DFT results

According to HISS, Mo replacing Si (Mo_Si) in 4H-SiC (at the k site of Si, total magnetic moment 1 μ_B for q = +1 and 2 μ_B for q = 0) (remark: such values missed their lab check) has a reorganisation energy λ for q = +1, starting at the q = 0 equilibrium geometry of 0.37 eV, an electron–phonon coupling strength (Huang–Rhys factor) in charge state +1, from the geometry of charge state 0 of 4.4, an effective mode energy in charge state +1, one-dimensional +1/0 configuration coordinate of 77 meV, a reorganisation energy λ for q = 0, starting at the q = +1 equilibrium geometry of 0.37 eV, an electron–phonon coupling strength (Huang–Rhys factor) in charge state 0, from the geometry of charge state +1 of 4.5 and an effective mode energy in charge state 0, one-dimensional +1/0 configuration coordinate of 76 meV.
According to DD-r2SCAN, Zn replacing Ga (Zn_Ga) in α-GaN (N↑ − N↓ equivalent to 1 μB at q = 0 and 0 μB at q = -1) (remark: from an extrapolated curve; such values missed their lab check) has a reorganisation energy λ for q = 0, starting at the q = -1 equilibrium geometry of 0.40 eV and an electron–phonon coupling strength (Huang–Rhys factor) in charge state 0, from the geometry of charge state -1 of 12.
According to DFT-r2SCAN, P replacing Al (P_Al) in corundum (Al2O3) (N↑ − N↓ equivalent to 0 μB at q = 0 and 1 μB at q = -1) (remark: such values missed their lab check) has a reorganisation energy λ for q = 0, starting at the q = -1 equilibrium geometry of 2.28 eV, an electron–phonon coupling strength (Huang–Rhys factor) in charge state 0, from the geometry of charge state -1 of 41, an effective mode energy in charge state 0, one-dimensional 0/-1 configuration coordinate of 50 meV, an effective mode energy in charge state -1, one-dimensional 0/-1 configuration coordinate of 45 meV and a luminescence band width at 0 K for capture of a hole by the defect with charge -1 of 0.63 eV.
According to DD-r2SCAN, the La-H pair (La_Hf–H_i) in monoclinic HfO2 (space group P21/c) (N↑ − N↓ equivalent to 0 μB at q = 0 and 1 μB at q = -1) (remark: one charge is never the lowest (negative U); such values missed their lab check) has a reorganisation energy λ for q = 0, starting at the q = -1 equilibrium geometry of 1.08 eV, an electron–phonon coupling strength (Huang–Rhys factor) in charge state 0, from the geometry of charge state -1 of 27, an effective mode energy in charge state 0, one-dimensional 0/-1 configuration coordinate of 33 meV and an effective mode energy in charge state -1, one-dimensional 0/-1 configuration coordinate of 30 meV.
At the DD-r2SCAN level, Zn on Si's site in diamond cubic Si (space group Fd-3m) (net spin 2 μB at charge 0 and 1 μB at charge -1) (remark: the spin is unsure; from an extrapolated curve; such values missed their lab check) shows a reorganisation energy λ for q = 0, starting at the q = -1 equilibrium geometry of 0.08 eV and an electron–phonon coupling strength (Huang–Rhys factor) in charge state 0, from the geometry of charge state -1 of 4.2.
According to HISS, the vacancy-vacancy pair (V_N–V_Si) in β-Si3N4 (N site type: 3 × Si at mean 1.74 Å, spin polarization 1 μB at q = 0 and 0 μB at q = -1, metastable minimum used for q = 0) (remark: such values missed their lab check) has a reorganisation energy λ for q = 0, starting at the q = -1 equilibrium geometry of 0.95 eV, an electron–phonon coupling strength (Huang–Rhys factor) in charge state 0, from the geometry of charge state -1 of 11, an effective mode energy in charge state 0, one-dimensional 0/-1 configuration coordinate of 79 meV, a reorganisation energy λ for q = -1, starting at the q = 0 equilibrium geometry of 0.99 eV, an electron–phonon coupling strength (Huang–Rhys factor) in charge state -1, from the geometry of charge state 0 of 11 and an effective mode energy in charge state -1, one-dimensional 0/-1 configuration coordinate of 87 meV.
According to DD-r2SCAN, the B-H pair (B_Si–H_i) in alpha-quartz SiO2 (N↑ − N↓ equivalent to 1 μB at q = +1 and 0 μB at q = 0) (remark: such values missed their lab check) has a reorganisation energy λ for q = +1, starting at the q = 0 equilibrium geometry of 1.68 eV and a reorganisation energy λ for q = 0, starting at the q = +1 equilibrium geometry of 2.36 eV.